In3AlSb2As2 (P3m1)
functional: HSE
formation energy: -0.30 eV atom⁻¹

In₄PdNi₇ (P6̄m2, #187)
functional: GGA-PBEsol
formation energy: -0.07 eV atom⁻¹

In4N3P (R3m)
functional: r2SCAN+rVV10
formation energy: -0.08 eV atom⁻¹

Pt3Cu7 (Cm)
functional: PET-OMat-S (machine-learned potential)
formation energy: -0.08 eV atom⁻¹

CaLi4P2 (Cmmm)
functional: RPA@r2SCAN
formation energy: -0.65 eV atom⁻¹

InLaSeTe (R3m, #160)
functional: HSE
formation energy: -1.38 eV atom⁻¹

plutonium monosilicide (Fm3̄m, #225)
functional: r²SCAN
remark: not the ground state
formation energy: -0.21 eV atom⁻¹

ordered BeCl₁.₅I₀.₅ (Cm, #8)
functional: PBEsol+D3(BJ)
formation energy: -1.35 eV atom⁻¹

Sn₂Mg₂Rb₃Cs (Pm, #6)
functional: LDA
formation energy: -0.26 eV atom⁻¹

SiO2 (C2/m)
functional: MACE-MPA-0 (machine-learned potential)
formation energy: -2.75 eV atom⁻¹
measured: SiO2 (low-temperature quartz, P3121): formation enthalpy -911.5 kJ/mol, or -3.149 eV/atom (298 K)

Pt₄FePd₃ (P4/mmm, #123)
functional: GGA-PBEsol
formation energy: -0.10 eV atom⁻¹

iron monoaluminide (Pnma, #62)
functional: AM05
remark: doubtful: it includes the strain energy of another functional's geometry
formation energy: -0.27 eV atom⁻¹
measured: FeAl (B2, Pm-3m): formation enthalpy -50 kJ/mol

UWN4 (P4/mmm)
functional: HSE
formation energy: -0.42 eV atom⁻¹

Bi₂SbSe₄ (Imma, #74)
functional: PET-OMat-S (machine-learned potential)
formation energy: -0.26 eV atom⁻¹

SiSbTe₃ (Cm, #8), Cm order with 63% unlike pairs
functional: vdW-DF-cx
remark: doubtful: it includes the strain energy of another functional's geometry
formation energy: -0.04 eV atom⁻¹

LiTaO2 (P-6m2)
functional: r²SCAN
formation energy: -1.96 eV atom⁻¹

ordered SnS₀.₂₅Te₀.₇₅ (R3m, #160)
functional: r²SCAN
formation energy: -0.28 eV atom⁻¹

MgHfCu4 (F-43m)
functional: GGA-PBEsol
formation energy: -0.15 eV atom⁻¹

Al₃Ta₅ (I4/mcm, #140)
functional: r²SCAN
formation energy: -0.27 eV atom⁻¹

MgIn2Se4 (R-3m)
functional: MACE-MPA-0+D3(BJ) (machine-learned potential)
formation energy: -0.76 eV atom⁻¹

Ni₂Sn₃ (P3̄m1, #164)
functional: RPA@PBEsol
remark: doubtful: it includes the strain energy of another functional's geometry
formation energy: -0.08 eV atom⁻¹

Au₂CaSiSe₄ (I222, #23)
functional: r²SCAN
formation energy: -0.75 eV atom⁻¹

Ir₅Ag₂ (I4/mmm, #139)
functional: HSE
formation energy: 0.15 eV atom⁻¹

ordered Sn₀.₅Si₃.₅C (Cm, #8)
functional: LDA
remark: doubtful: it includes the strain energy of another functional's geometry
formation energy: 0.26 eV atom⁻¹

HgSrS₂O₈ (R3̄, #148)
functional: HSE
remark: doubtful: it includes the strain energy of another functional's geometry
formation energy: -1.73 eV atom⁻¹

Pb₃BeS₄ (I4̄2m, #121)
functional: GGA-PBEsol
formation energy: -0.41 eV atom⁻¹

Al₂InN₂Sb (P3m1, #156)
functional: rev-vdW-DF2
formation energy: -0.24 eV atom⁻¹

mercury tetraborate (Cmcm, #63)
functional: LDA
remark: doubtful: it includes the strain energy of another functional's geometry
formation energy: -2.36 eV atom⁻¹

BaSrSn2Se4 (P2/m)
functional: r²SCAN
formation energy: -1.33 eV atom⁻¹

Sc₄Sb₂Se₉ (Cm, #8)
functional: LDA
formation energy: -1.28 eV atom⁻¹

Pt2Cu3 (R-3m)
functional: PET-OMat-S (machine-learned potential)
formation energy: -0.05 eV atom⁻¹

Ni₃Pt₂Co₃Fe₈ (Amm2, #38)
functional: GGA-PBEsol
formation energy: -0.03 eV atom⁻¹